First-principles data

r²SCAN + T-matrix and Boltzmann transport predicts that O_Ge in zincblende GeSi in #216 (ordered model, charge state 0, off-center O after relaxation, akin to a vacancy–interstitial complex, defect density 1e20 cm^-3, relaxation time approximation at 300 K) (remark: this method missed its lab check; the real, disordered material conducts heat much less well) has a phonon frequency at 50% cumulative lattice thermal conductivity of 1.2 THz and a MFP at the 50% point of the phonon thermal conductivity accumulation function of 640 nm.